Calculated properties

G0W0@ωB97X-D3(BJ)//ωB97X-D3(BJ) predicts that gaseous AlEt (name: ethylaluminium) has a binding energy of occupied level 1, counted from the highest, with levels of like energy grouped of 7.7 eV.
G0W0@ωB97X-D3(BJ)//ωB97X-D3(BJ) predicts that gaseous RhCp(CO)(PF3) (name: carbonyl(cyclopentadienyl)(trifluorophosphine)rhodium) (remark: not checked against measurements) has a binding energy of occupied level 1, counted from the highest, with levels of like energy grouped of 7.7 eV, a binding energy of occupied level 2, counted from the highest, with levels of like energy grouped of 8.5 eV, a binding energy of occupied level 3, counted from the highest, with levels of like energy grouped of 9.5 eV, a binding energy of occupied level 4, counted from the highest, with levels of like energy grouped of 9.8 eV, a binding energy of occupied level 5, counted from the highest, with levels of like energy grouped of 10.5 eV and a binding energy of occupied level 6, counted from the highest, with levels of like energy grouped of 10.7 eV.
G0W0@ωB97X-D3(BJ)//ωB97X-D3(BJ) gives gaseous ZnEt(CF3) (name: ethyl(trifluoromethyl)zinc) a binding energy of occupied level 1, counted from the highest, with levels of like energy grouped of 10.1 eV.
G0W0@ωB97X-D3(BJ)//ωB97X-D3(BJ) predicts that gaseous TaS (name: tantalum monosulfide) (remark: not checked against measurements; a ground state's spin is unsure) has a binding energy of occupied level 1, counted from the highest, with levels of like energy grouped of 7.4 eV, a binding energy of occupied level 2, counted from the highest, with levels of like energy grouped of 7.8 eV, a binding energy of occupied level 3, counted from the highest, with levels of like energy grouped of 8.1 eV, a binding energy of occupied level 4, counted from the highest, with levels of like energy grouped of 10.2 eV, a binding energy of occupied level 5, counted from the highest, with levels of like energy grouped of 11.1 eV and a binding energy of occupied level 6, counted from the highest, with levels of like energy grouped of 20.2 eV.